Q: What does r2SCAN ΔSCF on r2SCAN+rVV10 geometries give for a surface Zr atom (bonded to 6 O, and to O of the adsorbate; 1.4 Å below the adsorbate-free surface's top heavy atom; one of 2 alike) beside reacted EtCOOH (split into C3H5O2 (on Zr) and H (on O)) on pristine (-111) facet of m-ZrO$_2$ (0.75 nm⁻² coverage) (remark: its lab check passed, but had no case like this; other products may be lower; less sure for a transition metal in a compound)?
A: The zirconium 3d5/2 core-electron binding energy shift (ΔCEBE) from the same level in the substrate is -0.03 eV, the ΔBE_initial(Zr 3d5/2) vs. substrate peak is -0.10 eV and the final-state (screening) contribution to the Zr 3d5/2 binding energy shift from the substrate line is 0.07 eV.